## SbTeI in C2/m
r²SCAN+D4 results
theoretical density: 5.74 g/cm³
ΔE vs. competing phases: -24 meV atom⁻¹
experiment: SbTeI (Pnma): density 5.96 g/cm³ (298 K, X-ray)